[r²SCAN+U+rVV10] NiTeO₄ in P2/m: layer thickness between outermost atomic planes = 2.13 angstrom, repeat distance per layer in the bulk = 4.40 angstrom, d_min (interlayer, atom to atom) = 2.99 angstrom
[r²SCAN+rVV10] PdTi₂S₆ in P-1: layer thickness between outermost atomic planes = 3.49 angstrom, repeat distance per layer in the bulk = 5.55 angstrom, d_min (interlayer, atom to atom) = 3.18 angstrom
[r²SCAN+rVV10] palladium dioxide in P-3m1: layer thickness between outermost atomic planes = 1.96 angstrom, strain ε of the layer when freed from the bulk = -0.5 %, repeat distance per layer in the bulk = 4.14 angstrom, d_min (interlayer, atom to atom) = 2.82 angstrom
[r²SCAN+rVV10] Nb₂RhTe₆ in C2/m: layer thickness between outermost atomic planes = 4.22 angstrom, repeat distance per layer in the bulk = 6.43 angstrom, d_min (interlayer, atom to atom) = 3.53 angstrom